Calculated properties

Compound & Space group & Case & Theory & Result \\
\hline
La3AlCrS7 & P21 & 300 K & r²SCAN & frequency at 50% cumulative lattice thermal conductivity for 100 nm grains 33 cm^-1; frequency at 90% cumulative lattice thermal conductivity for 100 nm grains 103 cm^-1 \\
Mg2Te3 & C2/c & at 300 K & r2SCAN+rVV10 & frequency at 50% cumulative lattice thermal conductivity for 100 nm grains 42 cm^-1; frequency at 90% cumulative lattice thermal conductivity for 100 nm grains 106 cm^-1 \\
CeNF & P4/nmm & 300 K & r²SCAN & a-axis κph within one 100 nm crystallite 8.0 W/mK; lattice thermal conductivity along the b axis within a single 100 nm grain 8.0 W/mK; intragrain lattice thermal conductivity along c for a grain size of 100 nm 3.7 W/mK \\
In2Se5 & Cc & - & r2SCAN and r2SCAN+rVV10 & ε∞ 7.71; lattice contribution to the static dielectric constant 5.09; RI 2.78; birefringence Δn 0.143; sub-gap reflectivity R 0.221; clamped-ion polarisability 32.0 Å³ per formula unit \\